DFT results

We ran r2SCAN on a complex of interstitial O and Si on the Al site in alpha-Al2O3 (R-3c) (in the q = -1 charge state) (remark: such values missed their lab check, which had only other elements) and found that its initial-state Al 2p binding-energy shift from the perfect crystal (one atom 1.5 Å from the defect's centre) is -0.17 eV, its initial-state Al 2p binding-energy shift from the perfect crystal (one atom 2.0 Å from the defect's centre) is -0.19 eV, its initial-state Al 2p binding-energy shift from the perfect crystal (one atom 2.1 Å from the defect's centre) is -0.13 eV, its initial-state Al 2p binding-energy shift from the perfect crystal (one atom 2.3 Å from the defect's centre) is -0.20 eV, its initial-state Al 2p binding-energy shift from the perfect crystal (one atom 2.7 Å from the defect's centre) is -0.33 eV and its initial-state Al 2p binding-energy shift from the perfect crystal (one atom 4.2 Å from the defect's centre) is -0.23 eV. We ran r2SCAN on Ga on the Al site in aluminum nitride (AlN) (in the q = 0 charge state) (remark: such values missed their lab check, which had only other elements) and found that its initial-state Al 2p binding-energy shift from the perfect crystal (mean over 11 atoms 3.1 Å from the defect's centre) is -0.02 eV.